## monoclinic Au2ScO4 (No. 15)
r2SCAN shifted to the HSE06 gap results
n (λ = 589 nm, E at 63° to c): 3.48
nb(589 nm): 3.10
refractive index for 589 nm light polarised at an angle of 20° to the a-axis: 2.72

## monoclinic Rb2NiAuO4 (No. 8)
r2SCAN+U shifted to the HSE06 gap results
nb(589 nm): 1.60
refractive index for 589 nm light polarised at an angle of 9° to the a-axis: 1.94
index of refraction at 589 nm almost perpendicular to the ab-plane: 2.23